Simulation summary

* KNaCl<sub>2</sub> (I4<sub>1</sub>/amd): r2SCAN+rVV10 ε(0) 8
* TaO(AsO4) (Pnma): r2SCAN ε(0) 18
* BaCu2Se2 (Pnma): r2SCAN ε(0) 17
* KAgO (I4/mmm): r2SCAN ε(0) 6